{"formula": "LiNa2NbO4", "sg": "#187", "xc": "DFT-PBEsol", "remark": "doubtful: it includes the strain energy of another functional's geometry", "formation enthalpy [eV atom⁻¹]": -1.85}
{"formula": "MoSSe", "sg": "#156", "xc": "rev-vdW-DF2", "cell volume per atom [Å3/atom]": 18.9}
{"formula": "HfCr3N4", "sg": "Pm-3m", "xc": "DFT-r2SCAN", "remark": "not the ground state", "C44 [GPa]": 163.6, "max. atomic spin moment ms [Bohr magnetons]": 2.873, "polycrystalline Poisson's ratio ν (Hill average)": 0.211, "speed of sound (longitudinal, polycrystalline) [km/s]": 7.857, "polycrystalline shear wave velocity [km/s]": 4.757, "θD from elastic constants [K]": 729.1}
{"formula": "anatase TiO2", "sg": "I41/amd", "case": "+1.5% shear strain between [100] and [001]", "xc": "DFT-PBEsol", "E_strain [meV atom⁻¹]": 0.347, "shearing stress [GPa]": 0.688}